KLiTe [P4/nmm], (001) biaxial strain, ε = +2% / DFT-PBE / strain-induced change in total energy: 2.165 meV per atom / average in-plane stress (σxx + σyy)/2 (tensile > 0): 0.660 GPa
Ba2HfVO6 [P4/mmm] / DFT-PBE / E_f: -2.99 eV atom⁻¹